First-principles data

Ta$_2$VO$_6$ (space group P4$_2$/mnm), Fe-for-vanadium substitution ($\mathrm{Fe_{V}}$), sublattice concentration 1/4 by DFT (PBEsol) (remark: not the ground state; doubtful: the moment doesn't fit the electron count, so bands are partly filled on this k-mesh) -> M$_{tot}$ per cell 11.83 μ_B, largest single-site spin moment (m$_{max}$) 3.319 μ_B
Mg$_2$ZnO$_3$ (space group P$\bar{3}$m1), N-for-O substitution ($\mathrm{N_{O}}$) (next to 6 Mg), sublattice concentration 1/27 by DFT (r2SCAN) -> M$_{tot}$ per cell 1 μ_B, largest single-site spin moment (m$_{max}$) 0.618 μ_B
ordered SnS$_{1.25}$Se$_{0.5}$Te$_{0.25}$ (space group Cm), neutral S-site vacancy ($\mathrm{V_{S}}$) (site 4 of 4), 24-atom supercell by r²SCAN+D3(BJ)-ATM -> M$_{tot}$ per cell 0.064 μ_B, largest single-site spin moment (m$_{max}$) 0.011 μ_B
cobalt triantimonide skutterudite, Ni-for-Co substitution ($\mathrm{Ni_{Co}}$), Ni doping level: 25% by DFT (PBE) (remark: doubtful) -> M$_{tot}$ per cell 0.306 μ_B, largest single-site spin moment (m$_{max}$) 0.072 μ_B
nitratine (NaNO3) (space group R-3c), Hg substituting for Na, 1 in 8 by AM05 -> M$_{tot}$ per cell 1 μ_B, largest single-site spin moment (m$_{max}$) 0.243 μ_B
ordered Ga$_{0.5}$Al$_{0.5}$B$_2$N$_3$ (space group Cm), Zn-for-Al substitution ($\mathrm{Zn_{Al}}$), sublattice concentration 1/6 by DFT (r2SCAN) (remark: doubtful: the moment doesn't fit the electron count, so bands are partly filled on this k-mesh) -> M$_{tot}$ per cell 0.709 μ_B, largest single-site spin moment (m$_{max}$) 0.095 μ_B
hexagonal barium titanate (space group P6$_3$/mmc), neutral Ti self-interstitial ($\mathrm{Ti_{i}}$), 30-atom supercell by DFT (PBE) (remark: doubtful: the moment doesn't fit the electron count, so bands are partly filled on this k-mesh) -> M$_{tot}$ per cell 1.383 μ_B, largest single-site spin moment (m$_{max}$) 0.955 μ_B
Na4SeSO8 (space group F222), N(O) center (4-fold site), site fraction 1/16 by DFT-LDA -> M$_{tot}$ per cell 1 μ_B, largest single-site spin moment (m$_{max}$) 0.792 μ_B
ordered Cs$_{0.5}$K$_{0.5}$Br$_{0.5}$I$_{0.5}$ (space group Pmm2), neutral Br-site vacancy ($\mathrm{V_{Br}}$), 32-atom supercell, +1% in-plane biaxial strain, (100)-oriented in the ordered crystal's frame by hybrid DFT (HSE06) (remark: doubtful) -> M$_{tot}$ per cell 1 μ_B
lead bromide, Sb-for-Pb substitution ($\mathrm{Sb_{Pb}}$) in a sheet, Sb doping level: 25% by DFT (PBE) -> M$_{tot}$ per cell 1 μ_B, largest single-site spin moment (m$_{max}$) 0.380 μ_B
mullite-type Bi$_2$Al$_4$O$_9$, neutral Al-site vacancy ($\mathrm{V_{Al}}$) (6-fold site), 30-atom supercell by DFT (PBEsol) (remark: doubtful: the moment doesn't fit the electron count, so bands are partly filled on this k-mesh) -> M$_{tot}$ per cell 2.692 μ_B, largest single-site spin moment (m$_{max}$) 0.444 μ_B
ordered Zr$_{0.5}$Hf$_{0.5}$O$_2$ (space group P$\bar{4}$m2), Ta-for-Hf substitution ($\mathrm{Ta_{Hf}}$), sublattice concentration 1/4 by BLYP (remark: doubtful: the moment doesn't fit the electron count, so bands are partly filled on this k-mesh) -> M$_{tot}$ per cell 0.787 μ_B, largest single-site spin moment (m$_{max}$) 0.283 μ_B
zinc antimonite (space group P4$_2$/mbc), Pb-for-Sb substitution ($\mathrm{Pb_{Sb}}$), sublattice concentration 1/8 by MS2 (remark: doubtful) -> M$_{tot}$ per cell 1 μ_B
WMoS4 (space group P-6m2), Sb substituting for Mo, under -3% of biaxial strain in the (0001) plane, 1 in 4 by DFT-LDA (remark: doubtful) -> M$_{tot}$ per cell 0.276 μ_B, largest single-site spin moment (m$_{max}$) 0.053 μ_B
Sc$_2$CS (space group R3m), neutral C-site vacancy ($\mathrm{V_{C}}$), 28-atom supercell by DFT (PBE) -> M$_{tot}$ per cell 2 μ_B, largest single-site spin moment (m$_{max}$) 0.651 μ_B
lithium chloride (space group Immm), neutral Cl-site vacancy ($\mathrm{V_{Cl}}$), (110)-oriented, in-plane biaxial strain of +1.5%, supercell size 54 atoms by DFT (PBEsol) -> M$_{tot}$ per cell 1 μ_B, largest single-site spin moment (m$_{max}$) 0.023 μ_B
ordered Si$_{0.25}$Ge$_{0.75}$C (space group P$\bar{4}$3m), Bi-for-Si substitution ($\mathrm{Bi_{Si}}$), sublattice concentration 1/4 by DFT (r2SCAN) (remark: doubtful: the moment doesn't fit the electron count, so bands are partly filled on this k-mesh) -> M$_{tot}$ per cell 0.777 μ_B, largest single-site spin moment (m$_{max}$) 0.103 μ_B
KNiPS$_4$ (space group P4$_2$/mnm), neutral K-site vacancy ($\mathrm{V_{K}}$), 28-atom supercell by DFT (PBEsol) -> M$_{tot}$ per cell 1 μ_B, largest single-site spin moment (m$_{max}$) 0.176 μ_B
YLuTa2O8 (space group P2), Hf substituting for Ta (site 2 of 2), 1 in 4 by vdW-DF-C09 -> M$_{tot}$ per cell 0.981 μ_B, largest single-site spin moment (m$_{max}$) 0.222 μ_B
CdMnO$_2$ (space group C2/m), neutral Cd-site vacancy ($\mathrm{V_{Cd}}$), 32-atom supercell by DFT-LDA (remark: doubtful: the moment doesn't fit the electron count, so bands are partly filled on this k-mesh) -> M$_{tot}$ per cell 2.454 μ_B, largest single-site spin moment (m$_{max}$) 4.669 μ_B
TiSi$_2$O$_6$ (space group C2), Ga-for-Ti substitution ($\mathrm{Ga_{Ti}}$), sublattice concentration 1/4 by DFT (PBEsol) -> M$_{tot}$ per cell 1 μ_B, largest single-site spin moment (m$_{max}$) 0.114 μ_B
β-indium monoselenide, neutral In-site vacancy ($\mathrm{V_{In}}$), 32-atom supercell by DFT-LDA (remark: doubtful) -> M$_{tot}$ per cell 0.000 μ_B, largest single-site spin moment (m$_{max}$) 0.000 μ_B
CuBiSCl$_2$ (space group Cmcm), Zr-for-Bi substitution ($\mathrm{Zr_{Bi}}$), Zr doping level: 16.7% by PBE+D3(BJ) (remark: doubtful: the moment doesn't fit the electron count, so bands are partly filled on this k-mesh) -> M$_{tot}$ per cell 0.833 μ_B, largest single-site spin moment (m$_{max}$) 0.488 μ_B
ordered Ge$_{1.5}$Si$_{1.5}$N$_4$ (space group C2), neutral Si-site vacancy ($\mathrm{V_{Si}}$) (site 1 of 2), 28-atom supercell by WC -> M$_{tot}$ per cell 4 μ_B, largest single-site spin moment (m$_{max}$) 0.620 μ_B
BaCd2CSe (space group P3m1), I substituting for Se, under -1% of biaxial strain in the (0001) plane (on the ordered crystal's own axes), 1 in 6 by DFT (PBE) (remark: doubtful: the moment doesn't fit the electron count, so bands are partly filled on this k-mesh) -> M$_{tot}$ per cell 0.559 μ_B, largest single-site spin moment (m$_{max}$) 0.030 μ_B
Ge2As2Te5 (space group P-3m1), neutral Te vacancy (next to 3 As), 36-atom cell by DFT (r2SCAN) (remark: doubtful: the moment doesn't fit the electron count, so bands are partly filled on this k-mesh) -> M$_{tot}$ per cell 1.558 μ_B, largest single-site spin moment (m$_{max}$) 0.194 μ_B
silver bifluoride (space group R$\bar{3}$m), neutral F-site vacancy ($\mathrm{V_{F}}$), 52-atom supercell by DFT (PBE) -> M$_{tot}$ per cell 1 μ_B, largest single-site spin moment (m$_{max}$) 0.066 μ_B
ordered PbZr$_{0.5}$Ti$_{0.5}$O$_3$ (space group Pmm2), neutral Ti-on-Pb antisite defect ($\mathrm{Ti_{Pb}}$), 30-atom supercell by DFT (PBEsol) -> M$_{tot}$ per cell 2 μ_B, largest single-site spin moment (m$_{max}$) 0.686 μ_B
hafnium silicate (space group P2$_1$), B-for-Si substitution ($\mathrm{B_{Si}}$) (site 1 of 2), sublattice concentration 1/4 by DFT (r2SCAN) -> M$_{tot}$ per cell 1 μ_B, largest single-site spin moment (m$_{max}$) 0.325 μ_B
ordered Ge$_{0.1}$Si$_{0.9}$ (space group R3m), Ga-for-Si substitution ($\mathrm{Ga_{Si}}$) (site 5 of 9), sublattice concentration 1/36 by DFT (r2SCAN) (remark: doubtful: two programs disagree under PBEsol) -> M$_{tot}$ per cell 0.482 μ_B
ZnFe2O4 (space group I41/amd), Co substituting for Fe, 1 in 8 by DFT (PBE) (remark: doubtful: the moment doesn't fit the electron count, so bands are partly filled on this k-mesh) -> M$_{tot}$ per cell 4.588 μ_B, largest single-site spin moment (m$_{max}$) 3.786 μ_B
Nb$_2$VN$_3$ (space group Pmn2$_1$), neutral Nb-site vacancy ($\mathrm{v_{Nb}}$) (site 1 of 2), 24-atom supercell by DFT (r2SCAN) (remark: doubtful: the moment doesn't fit the electron count, so bands are partly filled on this k-mesh) -> M$_{tot}$ per cell 1.125 μ_B, largest single-site spin moment (m$_{max}$) 0.679 μ_B